crystal & case & method & remark & passivation reaction energy (negative if exothermic) exchanging atoms with orthorhombic S8 and H2 molecules (Fermi level at mid-gap of GaAs) [eV] & ΔE_r of passivation by H2S releasing 1/2 H2 (ΔE_r < 0 exothermic), E_F = midgap of GaAs [eV] \\
\hline
Ga dangling bond (backed by two As and one O) with added SH near the interface of Al2O3 on Ga-terminated GaAs(001) & 0.7 Å into the GaAs from interface 1, the upper cation-terminated (001) face of GaAs against Al2O3 & HISS & one site in one model; the site was built around H, so may be tight; a lower structure may be missing; the passivant also bonds to other atoms; not checked against measurements & -1.12 & -0.63 \\